Calculated properties

As on Si's site next to As on Si's site in diamond cubic Si (Fd-3m) (net spin 0 μB at charge +2 and 1 μB at charge +1) was studied in r2SCAN (remark: the pair isn't bound at some charges; from an extrapolated curve; such barriers missed their lab check, and real ones can be far lower), where its classical capture barrier from the configuration-coordinate curves (hole capture at charge +1) equals 0.01 eV. Within DD-r2SCAN, an Al substitutional on C (Al_{C}) in 4H-carborundum (hexagonal C site, spin moment 1 μB in charge state 0 and 0 μB in charge state -1, metastable in charge state -1) (remark: the same atoms are lower as another defect; from an extrapolated curve; such barriers missed their lab check, and real ones can be far lower) is found to have a classical capture barrier from the configuration-coordinate curves (hole capture at charge -1) of 2.22 eV. A Ge substitutional on Hf (Ge_{Hf}) in ordered Hf0.5Zr0.5O2 (Pc, No. 7) (net spin moment: 1 μB for charge +1, 0 μB for charge 0) was studied in HSE06 (remark: such barriers missed their lab check, and real ones can be far lower), where its classical capture barrier from the configuration-coordinate curves (electron capture at charge +1) equals 1.98 eV. A vacancy–H defect pair (V_{Ga}–H_{i}) in β-gallium sesquioxide (4-fold O-coordinated Ga site, mean distance 1.84 Å, total magnetic moment 1 μB for q = -1 and 0 μB for q = -2, metastable configuration for q = -2) was studied in r2SCAN (remark: such barriers missed their lab check, and real ones can be far lower), where its classical capture barrier from the configuration-coordinate curves (electron capture at charge -1) equals 0.05 eV and its Marcus capture barrier (electron capture at charge -1) equals 0.09 eV. A N–vacancy defect pair (N_{O}–V_{O}) in monoclinic hafnium(IV) oxide (O sites with 3 Hf ligands, mean bond length 2.08 Å, and 3 Hf ligands, mean bond length 2.08 Å, net spin moment 0 μB when the charge is +3 and 1 μB when it is +2, metastable geometry at charge +2) was studied in r2SCAN (remark: one charge is never the lowest (negative U); from an extrapolated curve; such barriers missed their lab check, and real ones can be far lower), where its classical capture barrier from the configuration-coordinate curves (electron capture at charge +3) equals 0.08 eV. A Hg substitutional on Ti (Hg_{Ti}) in rutile titanium(IV) oxide (P42/mnm, No. 136) (net spin moment: 1 μB for charge -1, 0 μB for charge -2) was studied in HSE06 (remark: one charge is never the lowest (negative U); depends on the cell's size; the host also self-traps holes; such barriers missed their lab check, and real ones can be far lower), where its classical capture barrier from the configuration-coordinate curves (hole capture at charge -2) equals 0.00 eV and its Marcus capture barrier (hole capture at charge -2) equals 0.01 eV.